Calculated properties

amorphous gallium zinc oxide with an atomic Ga:Zn ratio of 5:1, O atom (bonded to 1 Ga and 2 Zn at 1.80 to 1.95 Å), quenched structure 5, no defects | r²SCAN with semicore states (remark: such values missed their lab check; a learned potential made the glass) | ¹⁷O C_Q: 5.31 MHz
complex of hydrogen with silicon-site nitrogen close to where HfO2 meets (001)-oriented Si, 1.8 Å deep in Si, interface 1, top HfO2/Si(001) interface | HSE (remark: one site in one model; one charge is only metastable; the passivant doesn't stay bonded at the defect; includes a wider rearrangement of the stack; its depth differs with its charge; this method missed its lab check) | thermodynamic charge-state transition energy (+2/0) from the top of the silicon valence band: -1.57 eV | thermodynamic charge-state transition energy (+1/0) from the top of the silicon valence band: -3.17 eV | thermodynamic charge-state transition energy (0/-1) from the top of the silicon valence band: 2.37 eV
gas-phase protolysis WH2Cp2 + CH3CH2OH → WH(CH3CH2O)Cp2 + H2 | r²SCAN-D4//ωB97X-D3(BJ) (remark: the same calculation in ωB97M-V missed its lab check on transition metals' reaction enthalpies) | reaction enthalpy ΔHr (298 K): -0.3 kJ/mol
gaseous C6H5Cl, name: chlorobenzene | binary-encounter-Bethe (BEB) theory on G0W0 levels//ωB97X-D3(BJ) (remark: not checked against measurements) | electron-impact ionization rate constant (Maxwellian EEDF, Te = 2 eV): 4.9e-16 m³/s | electron-impact ionization rate constant (Maxwellian EEDF, Te = 3 eV): 3.8e-15 m³/s | electron-impact ionization rate constant (Maxwellian EEDF, Te = 5 eV): 2.4e-14 m³/s | electron-impact ionization rate constant (Maxwellian EEDF, Te = 10 eV): 1.2e-13 m³/s
bare Ir(111), band of the torsion of CH3 bonded to N (mixed with the skeletal bend at Ir bonded to 9 Ir and N; skeletal bend at N bonded to two C and two Ir; one mode per cell) at the reacting site after the step SiMe3* → SiMe2* + Me* (earlier: SiMe3(NMe2) dissociates at its bond to NMe2), 1.0 nm² cell | GGA-PBEsol (remark: such values missed their lab check in r2SCAN+rVV10; the product may have lower forms) | harmonic frequency ω: 335 cm-1
zirconium at the Σ3 (111)[1-10] symmetric tilt grain boundary in fcc aluminum, solute concentration at the boundary of 1 atom/0.83 nm² | RPBE (remark: only its sign in r2SCAN was checked against measurements; may depend on the cell's size) | effect of solute on work of separation, per solute atom, Rice-Wang (positive = cohesion-enhancing, negative = embrittling), ground-state solute site on either fracture surface: 0.22 eV
tetragonal hafnium oxide, vanadium replacing hafnium | G0W0@r²SCAN + r²SCAN relaxation energies (remark: less sure for a partly filled d or f shell; a charge may not be stable; the host's gap may be too narrow; not converged with the cell's size; not checked against measurements) | transition level ε(1+/0) measured from the VBM: 2.87 eV
Cu diffusion along the Σ9 (221)[1-10] symmetric tilt grain boundary in fcc Rh | r²SCAN (remark: this method missed its lab check) | total activation energy for diffusion along [1-10]: 1.87 eV | total activation energy for diffusion along [11-4]: 2.17 eV | minimum activation energy over directions, referenced to bulk diffusion: -1.57 eV | difference between grain-boundary and bulk activation energies plus segregation energy (lowest-barrier direction): -1.70 eV
the reaction Ru(hfac)2(CO)2(g) + Al(CH3)3(g) → Ru(s) + Al(hfac)(CH3)2(g) + Hhfac(g) + 1/2 C2H4(g) + 2 CO(g), Hhfac: hexafluoroacetylacetone (enol), hfac: hexafluoroacetylacetonate | optB88-vdW//rev-vdW-DF2 (remark: this method missed its lab check, putting depositions too far uphill) | electronic energy of reaction: 0.62 eV | ΔG at 200 °C with each gas at 1 bar: -1.41 eV | ΔG at 300 °C with each gas at 1 bar: -1.80 eV | ΔG at 400 °C with each gas at 1 bar: -2.19 eV
monoclinic zirconia, chlorine replacing oxygen neighboring lanthanum replacing zirconium, most stable geometry for each charge state | DD-r²SCAN (remark: not checked against measurements) | transition level ε(0/1-) measured from the VBM: 5.38 eV | pressure coefficient of ε(0/-1) − EV: 23 meV/GPa | shift per unit pressure of the (0/-1) trap depth measured from the conduction band edge, EC − ET: -21 meV/GPa
protonolysis reaction In(CH3)3 + (CH3)3CNH2 → In((CH3)3CNH)(CH3)2 + CH4 in the gas phase | ωB97X-D3(BJ) | activation entropy at 298 K and 1 bar relative to the separated reactants on the singlet surface: -185.6 J/(mol K) | ZPE contribution to ΔH‡ relative to the separated reactants on the singlet surface: -6.7 kJ/mol
hydroxylated α-Al2O3(0001), with 15.3 bridging OH per nm², reaction O-H* + (O)2MoCl3* → (O)3MoCl2* + HCl (later ligand exchange; following O-H* + MoCl5 → O-MoCl4* + HCl and then O-H* + O-MoCl4* → (O)2MoCl3* + HCl; the grafted Mo is bonded to two O and one OH of the surface), 1.37 nm² cell | RPBE//r²SCAN+rVV10 (remark: not checked against measurements) | ΔE_rxn (separated products): 0.48 eV | reaction energy to separated products at the most favorable site found: 0.36 eV | energy of reaction to the adsorbed products (desorption not included): 0.43 eV | desorption energy of the volatile product: 0.05 eV
Sc2O3 glass, one N2 molecule, at one cell's bottleneck, in a ring of 4 Sc and 4 O atoms, centred 0.56 Å from the nearest atom of the undisturbed glass, closest contact N to Sc 2.19 Å | transition-state theory on r²SCAN+rVV10 (remark: not checked against measurements; a learned potential made the glass; bonds of the glass change; for the intact gas, which may also react with the glass; a lower path may be missing; uncertain by an order of magnitude or more; a real film may be far more permeable) | log10 permeability coefficient (mol m⁻¹ s⁻¹ Pa⁻¹) for that cell at 25 °C, dilute gas: -86.2 | log10 permeability coefficient (mol m⁻¹ s⁻¹ Pa⁻¹) for that cell at 200 °C, dilute gas: -60.0 | log10 permeability coefficient (mol m⁻¹ s⁻¹ Pa⁻¹) for that cell at 400 °C, dilute gas: -46.7
amorphous oxide with a metal composition of In:Ga:Zn = 1:3:6, Ga atom (bonded to 5 O; 2.38 Å from the defect) at interstitial H (charge +1; as a hydroxyl; nearest metals Ga at 2.4 Å, Zn at 2.6 Å, Zn at 2.6 Å, Ga at 2.8 Å and Zn at 3.1 Å) | LAK on r²SCAN geometries (remark: such values missed their lab check; a learned potential made the glass) | nuclear quadrupole coupling constant C_Q of ⁷¹Ga: 8.4 MHz
beta-silicon nitride in P63/m, #176, silver replacing silicon, charge 0, spin 3/2, about Cs symmetry, nucleus: Si with 4 N at 1.72 to 1.73 Å, 1.73 Å from the atom with the most spin, the higher in axial coupling's size of 2 such | HSE (remark: the isotropic part lacks core polarization) | ²⁹Si principal hyperfine coupling constant (smallest in magnitude): 7.59 MHz | ²⁹Si A-tensor principal component of second-largest magnitude: 8.91 MHz | largest-magnitude principal value of the ²⁹Si hyperfine tensor: 8.95 MHz
solid Fe(phen)2(CNS)2, molecular crystal, space group Pbcn, 4 formula units per primitive cell | rev-vdW-DF2 | density ρ: 1.593 g/cm^3 | lattice constant along the shortest cell axis: 9.877 Å | second-shortest cell length: 13.231 Å | maximum lattice parameter, max(a, b, c): 16.986 Å
the reaction HCOOH* → HCOO* + H* on Mo(110) precovered with 4.5 N(CH3)2 per nm², 1.12 nm² cell | rev-vdW-DF2 (remark: this method missed its lab check on clean surfaces' barriers; the barrier may be too high, as the path starts above the reactants' lowest state; the layer rearranges into a higher form than its reference, and a lower one may exist; any barrier to entering the layer is left out) | TS energy vs. gas-phase reactant: -0.54 eV
reaction Ti(CH3CH(CH3)O)4* + H* → Ti(CH3CH(CH3)O)3* + CH3CH(CH3)OH* on Si/Ti-terminated C54-TiSi2(131) (axes a < b < c) | rev-vdW-DF2 (remark: this method missed its lab check; the saddle is only one stage's, and another may be higher; DFT didn't follow the whole path) | reaction barrier referenced to the separately adsorbed reactants: 1.45 eV
single layer of NbOI2-type TiOBr2, undisplaced configuration, lattice relaxed independently | GGA-PBEsol (remark: not checked against measurements) | total energy with respect to the polar structure: 72.60 meV per 8-atom cell
CoCl* → Co* + Cl* step on the (110) surface of CoSi2 with mixed Co/Si termination | r²SCAN+rVV10//rev-vdW-DF2 (remark: the same calculation in rev-vdW-DF2 missed its lab check) | activation energy from the adsorbed reactant: 0.11 eV
the reaction CH2NN* → CH2* + N2* on Pt(111) | optB88-vdW//rev-vdW-DF2 (remark: the same calculation in rev-vdW-DF2 missed its lab check) | activation energy from the adsorbed reactant: 0.39 eV
H-passivated Ge(100)-(2×1), each dimer atom bonded to one H, reaction Ge-H* + GaMe3 → Ge-Me* + GaHMe2 (ligand's swap with surface hydrogen), 1.28 nm² surface cell | r²SCAN+rVV10 (remark: not checked against measurements) | activation barrier from the adsorbed state: 1.16 eV | ΔETS with reactants at infinite separation as reference: 0.63 eV | activation energy of the reverse reaction starting from the adsorbed products: 1.12 eV | overall activation energy, largest rise from any state to a later one, with desorption included: 1.16 eV
amorphous indium zinc oxide with an atomic In:Zn ratio of 2:1, 21 O atoms (those within 4 Å of the defect) at an O vacancy holding two H (charge 0; as two H on metals; the missing O was bonded to 4 In; nearest metals In at 1.9 Å, In at 2.1 Å, In at 2.4 Å, In at 2.6 Å and In at 3.4 Å) | r²SCAN (remark: not checked against measurements; a learned potential made the glass) | mean O 1s binding energy shift in the initial-state approximation, relative to the same atoms without the defect: 0.00 eV
amorphous oxide with a metal composition of In:Ga:Zn = 1:4:1, Ga atom (neighbours O at 1.84, 1.88, 1.94 and 1.94 Å; nearest metal Ga at 3.17 Å; 1.95 Å from the defect) at an O vacancy (charge +2; the missing O was bonded to 2 Ga and 2 Zn; nearest metals Ga at 2.0 Å, Zn at 2.4 Å, Ga at 2.8 Å, Zn at 2.9 Å and Zn at 3.3 Å) | LAK ΔSCF on r²SCAN geometries (remark: not checked against measurements; a learned potential made the glass; without the cell's charged background, about 0.2 eV higher per unit of positive charge) | Ga 2p core-level binding energy shift relative to the Ga average in the defect-free film: 0.80 eV